methylated amorphous SiO2 (a model of SiOCH), with 2.8 Si-CH3 and 1.4 OH per nm², carrying the product of O-H* + Ru(dmpd)2 → O-Ru(dmpd)* + Hdmpd, reaction Ru(dmpd)* + H2 → RuH* + Hdmpd, 1.45 nm² surface unit cell, gas-phase pressure of 10 Pa
functional: transition-state theory on rev-vdW-DF2//r2SCAN+rVV10
remark: not checked against measurements; a spin crossing wasn't calculated; one patch of a glass that a learned potential made; the precursor's own reaction is doubtful; the slab may have a lower form
kB T² d ln k/dT for the reaction from the adsorbed state at 250 °C: 0.26 eV
log10 of the forward rate constant from the adsorbed state (s⁻¹) at 250 °C: 10.1
lg(k_rev/s⁻¹), T = 250 °C: 12.4
log10 of the forward turnover frequency in s⁻¹ at 250 °C, neglecting the reverse reaction: 3.1

Ru(0001) (clean surface), reaction Ru(tmm)(CO)3 → Ru(tmm)(CO)2* + CO* (Ru(tmm)(CO)3 = tricarbonyl(trimethylenemethane)ruthenium) at a full inhibitor layer of FC6H4NH2 (bound by FC6H4NH2 → C6H5NF* + ½ H2; 2.5 per nm²), less one molecule per cell,, surface cell area 1.57 nm²
functional: optB88-vdW//r2SCAN+rVV10
remark: not checked against measurements
E(adsorbed products) − E(separated reactants): -2.74 eV

W(110) (clean surface), reaction MoOCl4 → MoOCl3* + Cl* at a full inhibitor layer of aniline (bound by aniline → C6H6N* + ½ H2; 2.7 per nm²), less one molecule per cell,, 1.48 nm² surface unit cell, gas-phase pressure of 10 Pa
functional: transition-state theory on r2SCAN+rVV10
remark: not checked against measurements; from a constrained structure, not a true saddle; with estimated vibrations
kB T² d ln k/dT for the reaction from the adsorbed state at 400 °C: 0.63 eV
log10 of the frequency factor for reaction of the adsorbed molecule in s⁻¹ at 400 °C: 13.2
log10 of the forward rate constant from the adsorbed state (s⁻¹) at 400 °C: 8.5
lg(k_rev/s⁻¹), T = 400 °C: 9.7
log10 of the forward turnover frequency in s⁻¹ at 400 °C, neglecting the reverse reaction: 4.1

hydroxylated hexagonal La2O3(0001), with 10.0 OH per nm², reaction O-H* + MoO2Cl2 → O-MoOCl2(OH)*, 1.20 nm² cell, gas at 10 Pa
functional: transition-state theory on optB88-vdW//r2SCAN+rVV10
remark: r2SCAN+rVV10 missed its lab check on sticking probabilities; a higher saddle may lie on the way; includes a surface proton's move; other bonds change too; the product can fall back, so it assumes a further step that takes 1 s; the saddle may be that of another motion; the slab has a lower form; the surface has many forms, and lower ones may exist; with estimated vibrations
log10 of the site-normalised net rate (s⁻¹) at 150 °C, parallel reactions not considered: -8.5
log10 of the site-normalised net rate (s⁻¹) at 250 °C, parallel reactions not considered: -6.8
log10 of the site-normalised net rate (s⁻¹) at 350 °C, parallel reactions not considered: -5.6
log10 of the site-normalised net rate (s⁻¹) at 450 °C, parallel reactions not considered: -4.8

Rh(111) (clean surface), reaction [C6H6N]* + MoO2Cl2 → Cl* + [C6H6N]MoO2Cl at a full inhibitor layer of aniline (bound by aniline → C6H6N* + ½ H2; 3.0 per nm²), surface cell area 0.99 nm²
functional: r2SCAN+rVV10
remark: not checked against measurements; an unconfirmed saddle; r2SCAN+rVV10's magnetism here may be an artefact
TS energy relative to separated reactants: -0.07 eV
activation barrier from the adsorbed state: 1.02 eV

amorphous HfO2 with 6.7 OH/nm², reaction O-H* + Hf(MeCp)2Me2 → O-Hf(MeCp)2Me* + CH4 (Hf(MeCp)2Me2 = dimethylbis(methylcyclopentadienyl)hafnium) at a full inhibitor layer of acetylacetone (enol) (bound by Hacac + OH* → C5H7O2* + H2O; 3.3 per nm²), less one molecule per cell,, surface cell area 1.19 nm²
functional: r2SCAN+rVV10
remark: not checked against measurements; a surface atom is drawn up, over an unknown barrier; one patch of a glass that a learned potential made
E(adsorbed products) − E(separated reactants): -1.00 eV
energy of the separated products relative to the separated reactants: -0.88 eV

clean TiN(100) surface, reaction C4H10O3P* + H2O → BuPO3H2 + OH* at a full inhibitor layer of butylphosphonic acid (bound by BuPO3H2 → PC4H10O3* + ½ H2; 5.6 per nm²), 1.78 nm² surface unit cell, gas-phase pressure of 10 Pa
functional: transition-state theory on optB88-vdW//r2SCAN+rVV10
remark: r2SCAN+rVV10 missed its lab check on layers' densities and losses; a higher saddle may lie on the way; its electronic state is in doubt
log10 of the site-normalised net rate (s⁻¹) at 150 °C, parallel reactions not considered: -18.4
log10 of the site-normalised net rate (s⁻¹) at 250 °C, parallel reactions not considered: -14.7
log10 of the site-normalised net rate (s⁻¹) at 350 °C, parallel reactions not considered: -12.1
log10 of the site-normalised net rate (s⁻¹) at 450 °C, parallel reactions not considered: -10.2

bare Cu(111), HfI4 adsorbed on a full inhibitor layer of butylphosphonic acid (bound by BuPO3H2 → PC4H10O3* + ½ H2; 5.4 per nm²), less one molecule per cell,, 1.48 nm² cell
functional: rev-vdW-DF2//r2SCAN+rVV10
remark: not checked against measurements; the reference layer relaxed to a lower form
molecular adsorption energy (negative if bound): -0.35 eV

Cl-capped silicon (100)-(2×1) surface, one Cl on each atom of the dimers, reaction Cl* + Si3H8 → H* + SiH(SiH3)2Cl, 1.18 nm² surface unit cell, gas-phase pressure of 10 Pa
functional: transition-state theory on r2SCAN+rVV10
remark: this method missed its lab check on sticking probabilities; with estimated vibrations
kB T² d ln k/dT for the reaction from the adsorbed state at 250 °C: 1.61 eV
log10 of the frequency factor for reaction of the adsorbed molecule in s⁻¹ at 250 °C: 11.3
log10 of the forward rate constant from the adsorbed state (s⁻¹) at 250 °C: -4.2
lg(k_rev/s⁻¹), T = 250 °C: -3.1
log10 of the reaction probability at 250 °C: -18.4

amorphous Al2O3 with 7.2 OH per nm², MoO2Cl2 adsorbed on a full inhibitor layer of (dimethylamino)dimethyl(3,3,3-trifluoropropyl)silane (bound by SiMe2(C2H4CF3)(NMe2) + H* → SiC5H10F3* + C2H7N; 1.8 per nm²), 1.11 nm² cell
functional: r2SCAN+rVV10
remark: one patch of a glass that a learned potential made; the slab has a lower form
d_min(O_molecule–H_surface): 1.97 Å
height of the precursor's Mo relative to the undisturbed layer's topmost non-H atom: 0.7 Å
sum of the Bader net atomic charges over the adsorbed molecule: 0.00 e

Mo(110) (clean surface), reaction MoCl5 → MoCl4* + Cl* at a full inhibitor layer of pinacolborane (bound by HBpin → BC6H12O2* + ½ H2; 2.6 per nm²), 1.54 nm² surface unit cell, gas-phase pressure of 10 Pa
functional: transition-state theory on r2SCAN+rVV10
remark: not checked against measurements; each molecule is taken to wait as the bound ion; from a constrained structure, not a true saddle; the adsorbed precursor is ionized, so this holds only at about one per cell; the top may be a constrained point on the way into the layer; with estimated vibrations
kB T² d ln k/dT for the reaction from the adsorbed state at 400 °C: 1.36 eV
log10 of the frequency factor for reaction of the adsorbed molecule in s⁻¹ at 400 °C: 12.4
log10 of the forward rate constant from the adsorbed state (s⁻¹) at 400 °C: 2.2

wz-CoO(0001) with 5.7 bridging OH nm⁻², as a model of the native oxide on cobalt, reaction C3H9OSi* + H2O → C3H10OSi + OH* at a full inhibitor layer of (dimethylamino)trimethylsilane (bound by SiMe3(NMe2) + H* → SiC3H9* + C2H7N; 2.8 per nm²), surface cell area 1.40 nm²
functional: optB88-vdW//r2SCAN+rVV10
remark: r2SCAN+rVV10 missed its lab check on layers' densities and losses; a higher saddle may lie on the way; includes a rearrangement of the surface; the saddle may be that of another motion; the top comes before the co-reactant splits; this method nearly closes the oxide's gap
activation barrier from the adsorbed state: 0.75 eV

NH2/NH-terminated amorphous Si3N4 (4.3 NH2/nm², 4.3 NH/nm²), reaction N-H* + HfCl4 → N-HfCl3* + HCl at a full inhibitor layer of pinacolborane (bound by HBpin + H* → BC6H12O2* + H2; 1.7 per nm²), less one molecule per cell,, 1.16 nm² surface unit cell, gas-phase pressure of 10 Pa
functional: transition-state theory on ωB97M-V//r2SCAN+rVV10
remark: not checked against measurements; its edge-sharing tetrahedra may be unusually reactive; one patch of a glass that a learned potential made; the slab has a lower form; with estimated vibrations
kB T² d ln k/dT for the reaction from the adsorbed state at 250 °C: 0.91 eV
log10 of the forward rate constant from the adsorbed state (s⁻¹) at 250 °C: 4.3
lg(k_rev/s⁻¹), T = 250 °C: 10.8
Arrhenius activation energy of the gaseous product's desorption step, 250 °C: 0.41 eV
common logarithm of k_des in s⁻¹ for the volatile product at 250 °C: 11.8
log10 of the reaction probability at 250 °C: 0.0